DFT results

## NiMnCl4 (P2/m, #10)
GGA-PBE results
magnetic moment per atom: 0.50 μB per atom

## (C4H4N2)(C2I2) (C2/m)
r2SCAN+D4 results
magnetic moment per atom: 0.00 μB per atom

## CsGeF5 (C2221, #20)
GGA-PBE results
magnetic moment per atom: 0.00 μB per atom

## RbCeTe2 (R-3m, #166)
r2SCAN+rVV10 results
magnetic moment per atom: 0.00 μB per atom

## K2PdClF3 (P1)
r²SCAN results
magnetic moment per atom: 0.00 μB per atom

## CaAu2Ga2 (P4/nmm, #129)
r²SCAN results
magnetic moment per atom: 0.00 μB per atom

## Sr2UF8 (I4/mmm)
r2SCAN+rVV10 results
magnetic moment per atom: 0.18 μB per atom

## HfMoSi (P-62m, #189)
r²SCAN results
magnetic moment per atom: 0.19 μB per atom

## Ti2PTe2 (R-3m, #166)
r2SCAN+D3 results
magnetic moment per atom: 0.00 μB per atom

## Li2MgI4 (Fd-3m)
GGA-PBE results
magnetic moment per atom: 0.00 μB per atom

## Ag2BaSnS4 (I222, #23)
GGA-PBE results
magnetic moment per atom: 0.00 μB per atom

## LuMnNi3Rh (R3m)
r²SCAN results
magnetic moment per atom: 1.03 μB per atom